Computed values

crystal; space group; method; result
RaPbZrTiO6; P4mm, no. 99; r²SCAN; energy spacing of the two uppermost valence bands 0.71 eV
TiSnSb; Fddd, no. 70; r²SCAN; "volume-specific absorption cross-section σ_abs/V of a small sphere in H₂O (400–700 nm) 10 μm²/μm³; volume-specific absorption cross-section σ_abs/V of a small sphere in H₂O (700–1350 nm) 4.4 μm²/μm³"
BaAg2SiSe4; I-42m; r2SCAN+rVV10 shifted to the HSE06 gap; "theoretical absorption threshold measured from the band-gap energy 1.32 eV; energy at which direct absorption first reaches 10 per micrometre 3.10 eV; direct optical absorption coefficient α at λ = 589 nm 0.023 per μm; ideal solar cell efficiency for a 0.5 μm thick absorber with direct absorption only 5.1 %"
YSc; C2/m, no. 12; r²SCAN; ⟨q_Bader⟩(Y) 0.52 e
Tl2CuMnCl6; I4/m; r2SCAN+U; "basal-plane hole effective mass 2.2 mₑ; m_h* along c 0.41 mₑ"
C4H17N2O12P3Zn2; Pc, no. 7; r2SCAN+rVV10; "elastic tensor component C44 14.1 GPa; elastic tensor component C55 21.8 GPa; elastic tensor component C66 14.8 GPa; elastic tensor component C15 18.8 GPa; elastic tensor component C25 5.6 GPa; elastic tensor component C35 9.9 GPa"
K2MgPuO6; Fm-3m, no. 225; r²SCAN; enthalpy of formation -2.23 eV atom⁻¹
MgAm2VO6; C2/m, no. 12; HSE06; theoretical energy gap 2.23 eV